| Crystal | Case | Theory | Remark | Result |
|---|---|---|---|---|
| freestanding (100)-oriented ZrO2 thin film 6 cation layers thick, cut from the ferroelectric orthorhombic Pca2_1 phase | polarization axis c, +3% applied biaxial strain, adsorbate-free | HSE06 on r2SCAN+rVV10 geometries | not checked against measurements; it may have no barrier to the lower form; only metastable; the k-mesh can miss a band edge | ionization energy of the surface with the higher vacuum level 8.05 eV; ionization potential (IP) at the face with the lower vacuum level 7.90 eV; EA (higher-vacuum-level surface) 3.04 eV; depth of the conduction band minimum below the lower of the two surface vacuum levels 2.90 eV; calculated bandgap (counting any surface states) 5.00 eV |
| Σ97 (5 5 12)[1-10] symmetric tilt grain boundary in bcc Mo | - | PBEsol | the same calculation in r2SCAN missed its lab check | interfacial energy of the grain boundary 1.604 J/m² |